{"compound": "ZrTiS4", "space_group": "P-3m1", "system": "neutral Zr vacancy, 24-atom cell, from the pure elements", "method": "PET-OMat-S+D3(BJ) (machine-learned potential)", "formation energy [eV]": 8.9}
{"compound": "Cd4 S1 Se1 Te2", "space_group": "R3m", "system": "neutral sulfur-on-selenium antisite (S_{Se}), 32-site supercell, all Δμ = 0 relative to the elemental phases", "method": "PBE", "formation energy [eV]": 0.0}
{"compound": "Ga1 P1", "space_group": "R-3m", "system": "neutral gallium vacancy (V_{Ga}), 28-atom cell, P-rich growth conditions", "method": "PBEsol", "formation energy [eV]": 2.4}
{"compound": "lautite (CuAsS)", "space_group": "Pnma", "system": "neutral Cu-on-S antisite, 24-atom cell, from the pure elements", "method": "r²SCAN", "formation energy [eV]": 2.8}